Simulation summary

rev-vdW-DF2 run on zinc-blende copper(I) bromide finished: Γ-point TO mode frequency = 130 cm⁻¹; vs experiment: zone-centre TO phonon 133 cm⁻¹ (zincblende, single crystal, Raman scattering)
PBE0 run on monoclinic gallium(III) sulfide (remark: the highest polar mode's) finished: Γ-point TO mode frequency = 411 cm⁻¹; vs experiment: Ga2S3 (γ, F-43m): zone-centre TO phonon 9.45 THz, or 315 cm⁻¹ (298 K, infrared reflectivity)
r2SCAN+D3 run on YbAgGe in No. 189 finished: elastic stiffness c33 = 112 GPa, elastic stiffness c44 = 57.6 GPa, elastic stiffness c66 = 31.8 GPa; vs experiment: C33 39.7 GPa (hexagonal, single crystal, 4.2 K, zero field, ultrasonic phase comparison), C44 34.4 GPa (hexagonal, single crystal, 4.2 K, zero field, ultrasonic phase comparison), C66 25 GPa (hexagonal, single crystal, 4.2 K, zero field, ultrasonic phase comparison)
PBE run on BaFeSi4O10 in P4/ncc finished: length of lattice vector a = 7.581 Å, c lattice constant = 16.484 Å; vs experiment: a = 7.52, c = 16.08 Å